Simulation summary

crystal; space group; case; method; result
K2AgCuO4; Amm2; temperature: 300; PET-MAD, anharmonic (SCPH), on a structure that the potential relaxed and DFT didn't; "minimum static SCPH frequency in the supercell at 300 K with a machine-learning interatomic potential 20 cm^-1; lowest static phonon frequency among unit-cell-doubling modes at 300 K from SCPH using a machine-learning interatomic potential 35 cm^-1; static ω(Γ) of the lowest optical mode, if IR-active, at T = 300 K (SCPH, MLIP) 76 cm^-1; σ^A (300 K, SCPH, MLIP, incl. zero-point motion) 0.22; MLIP-based SCPH lattice vibrational free energy at 300 K 15.7 meV/atom; onset temperature of phonon stability (SCPH, ML potential) 0.0 K"
hexagonal WB₃P₅; P6₃mc; compare: mixture; RPBE; "V0 (RPBE) 13.53 Å³/atom; E_form (GGA-RPBE) -0.351 eV atom⁻¹"
LuP3O9; R32; -; r2SCAN; "D_calc 2.71 g/cc; formation energy with respect to competing phases 21 meV/atom; cohesive energy 5.78 eV atom⁻¹"
tetragonal NiZr₂N₂; I4/mmm; -; r2SCAN; theoretical electronic band gap 0.00 eV
tetragonal CaRe₂Si₂; I4/mmm; -; r2SCAN; formation energy per atom -0.34 eV atom⁻¹
trigonal (H₃O)₂LiAlF₆; P3̄m1; -; r2SCAN+rVV10; theoretical electronic band gap 7.71 eV
tetragonal CsMoCl₄; P4/mbm; -; r2SCAN+rVV10; V/N 29.2 Å³/atom
monoclinic AcNi₂Sn₂; P2₁/m; -; r2SCAN; V/N 21.3 Å³/atom
Ra2FeMoO6; Fm-3m; -; r2SCAN; V/N 13.7 Å³/atom
orthorhombic Ba₄SrPtTl₂; Fmmm; -; PBE; magnetic moment 0.00 μB/atom
monoclinic NbTeI; C2/m; -; r2SCAN+rVV10; formation energy per atom -0.61 eV atom⁻¹
orthorhombic Na₂LiAs; Cmcm; -; PBE; magnetic moment 0.00 μB/atom
rhombohedral K₂Te₇; R3̄c; -; HSE06; theoretical direct gap Eg^dir 0.86 eV
monoclinic Rb₂Mn₂Pd₃Br₁₂; P2₁/m; -; r2SCAN+U+rVV10; formation energy per atom -0.98 eV atom⁻¹
monoclinic yttrium sesquichloride; C2/m; -; r2SCAN+rVV10; "D_calc 3.69 g/cc; formation energy with respect to competing phases -61 meV/atom; cohesive energy 4.76 eV atom⁻¹"
orthorhombic K₂CuAs; Cmcm; -; r2SCAN+rVV10; magnetic moment 0.00 μB/atom